DFT results

HgBaKSbO6 (I-4m2) by r2SCAN+rVV10 -> density 6.88 g/cm³, cohesive energy 3.87 eV/atom